Simulation summary

Mo₂Ta₂W(010) surface in Fmmm, 9.1 Å thin film by LDA → work function 4.57 eV
MoP in P-6m2, (11-20) surface, 4.9 Å film by PW91 → work function 4.80 eV
GeMnPd(10-10) surface in P-62m, 16.2 Å thin film by PBEsol → work function 4.53 eV
tetragonal PSn(100) surface, 11.5 Å thin film by PW91 → work function 4.76 eV
CoNi2Si6 in P-3m1, (10-10) surface, 6.6 Å film by PBE → work function 4.79 eV
NbS₂ in P6₃/mmc, 2D slab, 1L by PBE+D3(BJ) → work function 6.06 eV
trigonal Te(0001) surface in P3₁21, 4.0 Å thin film by PBE → work function 4.12 eV; vs experiment: Te (hexagonal, P3121): work function 4.95 eV
Nb2CN in Pmmn, (010) surface, 4.4 Å film by PBE → work function 3.32 eV
TaNb4N5 in I4/m, (001) surface, 8.7 Å film by PBE → work function 2.99 eV
As₂BaNi₂(001) surface in C2/m, 3.9 Å thin film by PBEsol → work function 4.44 eV
ordered Ga₀.₅Al₀.₅, (10-10) slab, ~8 Å thick ({211} of the parent cubic lattice), outermost Al replaced by Zn by PBEsol → work function 4.18 eV
MgP₂S₆Ti in C2, 2D slab, 1L by PBE+D3(BJ) (remark: not the ground state; doubtful) → work function 4.37 eV
PtTe(11-20) surface in R-3m, 7.9 Å thin film by PBE → work function 4.75 eV
AlAs₂Ga₂N(100) surface in I-4m2, 5.6 Å thin film by PBEsol → work function 4.74 eV
AgMg₂, (001) slab, t ≈ 10 Å, outermost Mg atoms replaced with Li by PBE+D4 → work function 2.78 eV
Ti4CN3 in P4/mmm, (110) surface, 10.6 Å film by r²SCAN → work function 3.04 eV
MgZn2-type BaMg₂(10-10) surface, 11.4 Å thin film by r²SCAN → work function 2.32 eV
ordered Ta₀.₅Nb₀.₅P₂(010) surface in Cm, 6.5 Å thin film by PW91 → work function 4.31 eV
CMo₂NTi₂(100) surface in Imm2, 6.3 Å thin film by r²SCAN → work function 3.82 eV
CdNa(010) surface in Pmmn, 13.1 Å thin film by PBE+D2 → work function 2.78 eV
Ge₃Sn₄(001) surface in C2/m, 6.1 Å thin film by PBE → work function 3.98 eV
CsCl-type AlFe(110) surface, 8.0 Å thin film by PBE → work function 4.38 eV
ordered NiSe₀.₅S₀.₅(11-20) surface in P-6m2, 3.6 Å thin film by PBE → work function 4.84 eV
CoGe₂Pt(100) surface in Pmn2₁, 7.2 Å thin film by r²SCAN+rVV10 → work function 4.78 eV
LiO₃Ta(010) surface in Cmcm, 3.8 Å thin film by PBE → work function 5.38 eV
Cu3Au-type HfRh₃(111) surface, 4.5 Å thin film by PBE → work function 4.55 eV
NbWCr2N2 in P4/nmm, (100) surface, 9.0 Å film by PBE (remark: doubtful) → work function 4.20 eV
Cu₂PS₂Sc(100) surface in I4/mmm, 5.5 Å thin film by PBEsol → work function 5.79 eV
ordered In₀.₈Al₀.₂N(110) surface in C2/m, 12.1 Å thin film by PBE+D3(BJ) → work function 4.66 eV
4H-Ag(0001) surface, 7.1 Å thin film by r²SCAN → work function 4.42 eV; vs experiment: Ag (phase not stated): work function 4.1 eV (adjusted value, contact potential)
Ir₃Pt(010) surface in Pmmn, 5.8 Å thin film by PBE → work function 5.57 eV
Al₄PtZn, (100) slab, t ≈ 9 Å, outermost Al atoms replaced with Ga by LDA → work function 4.40 eV